Computed values

| Compound | Symmetry | Case | Theory | Distance from the Ca atom to its nearest neighbour, N (charge 0) [Å] | Displacement of the Ca atom from the lattice site (charge 0) [Å] | Distance from the Ca atom to its nearest neighbour, N (charge -1) [Å] | Displacement of the Ca atom from the lattice site (charge -1) [Å] |
|---|---|---|---|---|---|---|---|
| monoclinic ordered In0.125Al0.875N | Cm | calcium-for-aluminum substitution, ordered-alloy cell, site 2a, N coordination number 4, mean interatomic distance to these N atoms 1.91 Å | HSE06 hybrid DFT | 2.22 | 0.08 | 2.21 | 0.04 |